Computed values

According to r2SCAN meta-GGA, Tl$_2$Pt(CN)$_4$ (P2$_1$/c, no. 14) has a bulk elastic modulus of 19 GPa.